Computed values

NaSrAs (space group P-62m), (10-10) surface plane, 6.7 Å thick film by PBEsol => surface energy per unit area 0.74 J/m2
Zn4SeO3 (space group Amm2) by PBE => ΔHf -1.09 eV per atom
YScInN3, (010) film, about 7 Å thick (on the ordered crystal's own axes), with Ga for the outermost Y by PBE => average nearest-neighbour interatomic distance 2.214 Å, geometric thickness (center to center of the outermost atoms) 4.665 Å, distance from a substituted site to the nearest host atom in the film 2.106 Å
CuBiOTe (space group P4/nmm), (100) surface, 8.0 Å film by PBEsol => ionization potential (IP) 3.81 eV